First-principles data

ZnO (space group P63mc) doped with 2.6×10²¹ cm⁻³ Ti (6.25% of the Zn sublattice) (periodic array of neutral dopants, at the undoped r2SCAN lattice, site symmetry m, no spin-orbit coupling) was studied in HSE06 on r²SCAN geometries (remark: this method missed its lab check; another form is close in energy, and other methods may prefer it), where its Fermi energy referenced to the VBM equals 4.089 eV, its absorption-edge blueshift equals 1.801 eV, its electron Drude effective mass equals 0.547 m_e and its ħω_p equals 2.58 eV. S-doped InSb (F-43m, 4.5×10²⁰ cm⁻³, 3.12% of Sb sites substituted) (periodic array of neutral dopants, at the undoped r2SCAN+rVV10 lattice, no spin-orbit coupling) was studied in LAK on r²SCAN geometries (remark: the same calculation in HSE06 missed its lab check; the Fermi level is uncertain; the sampled k-points may miss some valleys), where its Fermi energy referenced to the VBM equals 1.184 eV and its absorption-edge blueshift equals 0.915 eV. Within TASK on r²SCAN geometries, GaN (P63mc) with Hf on 6.25% of the Ga sites (2.7×10²¹ cm⁻³) (periodic array of neutral dopants, at the undoped r2SCAN lattice, no spin-orbit coupling) (remark: the same calculation in HSE06 missed its lab check; the Fermi level is uncertain) is found to have a Fermi energy referenced to the VBM of 4.818 eV and an absorption-edge blueshift of 2.162 eV. Within LAK on r²SCAN geometries, Zn2SnO4 (P4122) with 6.25% of the Zn sites occupied by In (1.5×10²¹ cm⁻³) (periodic array of neutral dopants, site beside 6 O, at the undoped r2SCAN lattice, site symmetry 2, no spin-orbit coupling) (remark: the same calculation in HSE06 missed its lab check; another form is close in energy, and other methods may prefer it) is found to have a Fermi energy referenced to the VBM of 3.578 eV, an absorption-edge blueshift of 1.310 eV, an electron Drude effective mass of 0.466 m_e and a ħω_p of 2.14 eV.